Calculated properties

In experiments on AlN (wurtzite, P63mc), the bulk modulus is 210 GPa (300 K, adiabatic, derived from single-crystal stiffnesses). We ran r2SCAN on aluminium nitride (AlN) (P42/mnm) and found that its B_0 is 200 GPa.

We ran CHGNet 0.3.0 (machine-learned potential) on TiAu5 (Cmmm) (at 15 GPa) and found that its V/N is 16 Å³ per atom.

When LiAg3Ge2O6 (P21) is calculated with HSE06, the crystallographic density D_x is 5.782 g/cm^3, the mean nearest-neighbour (NN) spacing is 1.887 Å, the a is 4.702 Å, the length of lattice vector b is 10.35 Å, the unit-cell parameter c is 6.751 Å and the β (conventional cell) is 91.11 °.

We ran HISS on ZrAuAl5 (P4/mmm) and found that its calculated energy band gap is 0.0 eV.

We ran r2SCAN+rVV10 on AlLaNi2As2 (P-3m1) and found that its V/N is 17 Å³ per atom.

When Ga2SiS (I-42d) is calculated with r2SCAN, the V/N is 22 Å³ per atom.

We ran PBEsol on NaHgBiS4 (I-4) and found that its heat of formation is -0.2 eV atom⁻¹.

When AgLuZn (P-62m) is calculated with PBEsol, the heat of formation is -0.3 eV atom⁻¹.